[r²SCAN+rVV10] (11-20)-oriented Cd2STe4Zn3 surface (space group R3m, #160), 6.5 Å thick: surface energy = 0.35 J/m2
[MACE-MPA-0 (machine-learned potential)] (100)-oriented RhSn2SrZn surface (space group P4/nmm, #129), 9.1 Å thick: surface energy = 0.71 J/m2
[PET-OMAD-S (machine-learned potential)] (110)-oriented full-Heusler AuBiSr2 surface, 13.9 Å thick: surface energy = 0.49 J/m2
[DFT-r2SCAN] (001)-oriented NiV surface (space group P4/nmm, #129), 10.8 Å thick: surface energy = 3.00 J/m2
[rVV10] Ca3Al2Si2 (space group Immm), (010) surface, 11.1 Å film (remark: doubtful: it includes the strain energy of another functional's geometry): surface energy = 1.02 J/m2
[DFT (LDA)] La2RhSn4 (space group Amm2), (110) surface, 8.1 Å film (remark: doubtful: it includes the strain energy of another functional's geometry): surface energy = 1.12 J/m2
[PET-OMAD-S (machine-learned potential)] Y5InAl4 (space group P4/mmm), (110) surface, 10.1 Å film: surface energy = 1.13 J/m2
[MACE-MPA-0 (machine-learned potential)] (100)-oriented O8Sc2V3 surface (space group C2/m, #12), 5.0 Å thick: surface energy = 1.17 J/m2
[PBEsol+SOC] (100)-oriented Fe2SnU2 surface (space group P4/mbm, #127), 7.2 Å thick (remark: doubtful): surface energy = 1.91 J/m2
[DFT-r2SCAN] (001)-oriented MoNi5Pt6 surface (space group Immm, #71), 11.4 Å thick (remark: doubtful): surface energy = 2.19 J/m2
[PET-MAD-S 1.6 (machine-learned potential)] (100)-oriented Ir2Pt surface (space group I4/mmm, #139), 6.8 Å thick: surface energy = 2.60 J/m2
[r²SCAN+rVV10] (11-20)-oriented CaGe2LaNi4 surface (space group P-6m2, #187), 8.1 Å thick (remark: doubtful: it includes the strain energy of another functional's geometry): surface energy = 1.59 J/m2
[DFT-r2SCAN] MnNi2Cu (space group I4/mmm), (100) surface, 3.6 Å film: surface energy = 2.06 J/m2
[DFT-PBEsol] (100)-oriented As3GaIn4P2 surface (space group C2, #5), 14.0 Å thick: surface energy = 0.84 J/m2
[r²SCAN+D3(BJ)+SOC] (110)-oriented HgS2Zn surface (space group Pmn21, #31), 10.6 Å thick (remark: doubtful: it includes the strain energy of another functional's geometry): surface energy = 0.71 J/m2
[DFT (LDA)] (001)-oriented Ni2YZn4 surface (space group P42/mnm, #136), 4.0 Å thick (remark: doubtful: it includes the strain energy of another functional's geometry): surface energy = 2.00 J/m2
[DFT-PBEsol] (11-20)-oriented AgTe6Ti3 surface (space group R-3, #148), 6.6 Å thick: surface energy = 0.50 J/m2
[MACE-MPA-0 (machine-learned potential)] (001)-oriented potassium nitrite surface (space group P21/c, #14), 10.1 Å thick: surface energy = 0.14 J/m2
[PET-OMat-S (machine-learned potential)] (001)-oriented CoCrP2 surface (space group P21/m, #11), 5.8 Å thick: surface energy = 1.63 J/m2
[PET-OMAD-S (machine-learned potential)] Ta8W (space group I4/mmm), (100) surface, 19.6 Å film: surface energy = 2.70 J/m2
[r²SCAN+D3(BJ)-ATM] (110)-oriented Ag8In3 surface (space group C2/m, #12), 11.2 Å thick: surface energy = 1.13 J/m2
[DFT (LDA)] (11-20)-oriented P2Pt2SrY surface (space group P-3m1, #164), 8.2 Å thick (remark: doubtful: it includes the strain energy of another functional's geometry): surface energy = 1.55 J/m2
[DFT-r2SCAN] Ba2GaAsP (space group Pmmn), (100) surface, 6.4 Å film: surface energy = 0.47 J/m2
[DFT-HSE06] (100)-oriented GaHf2Zn2 surface (space group Cmmm, #65), 10.5 Å thick (remark: doubtful: it includes the strain energy of another functional's geometry): surface energy = 1.86 J/m2
[DFT-HSE06] (100)-oriented AlCuZn2 surface (space group I4/mmm, #139), 3.8 Å thick (remark: doubtful: it includes the strain energy of another functional's geometry): surface energy = 1.06 J/m2
[DFT (LDA)] (001)-oriented CuNi4Se8 surface (space group F-43m, #216), 4.9 Å thick (remark: doubtful: it includes the strain energy of another functional's geometry): surface energy = 0.54 J/m2
[DFT-PBEsol] (101)-oriented As5Cu6Sr2 surface (space group I4/mmm, #139), 4.1 Å thick: surface energy = 0.82 J/m2
[DFT-HSE06] (001)-oriented Co2Ni6Pd surface (space group C2/m, #12), 14.2 Å thick (remark: doubtful: it includes the strain energy of another functional's geometry): surface energy = 2.00 J/m2
[PET-MAD-S 1.6 (machine-learned potential)] (11-20)-oriented Al6Cu2Ru surface (space group P-3m1, #164), 8.1 Å thick: surface energy = 1.47 J/m2
[WC] (001)-oriented r-Al2Ti surface, 12.1 Å thick (remark: doubtful: it includes the strain energy of another functional's geometry): surface energy = 1.75 J/m2
[DFT-HSE06] (100)-oriented Cr2O8ScY surface (space group I-4m2, #119), 3.5 Å thick (remark: doubtful: it includes the strain energy of another functional's geometry): surface energy = 0.58 J/m2
[DFT-r2SCAN] (110)-oriented FLaO4Te surface (space group C2/m, #12), 11.8 Å thick: surface energy = 0.53 J/m2